{"formula": "KMoO₂(AsO₄)", "sg": "No. 62", "xc": "DFT-r2SCAN", "magnitude of e²qQ/h at the Mo site [MHz]": 4.36, "highest nuclear quadrupole resonance frequency of molybdenum [MHz]": 1.21, "electric field gradient V_zz at As [×10²¹ V/m²]": -5.68, "As quadrupolar asymmetry parameter η_Q": 0.56, "magnitude of e²qQ/h at the As site [MHz]": 42.7, "highest nuclear quadrupole resonance frequency of arsenic [MHz]": 22.5}
{"formula": "Rh₂Ga₂Ge", "sg": "No. 164", "xc": "DFT-r2SCAN", "product of resistivity and electron mean free path along the least favourable axis [×10⁻¹⁶ Ω m²]": 13.9}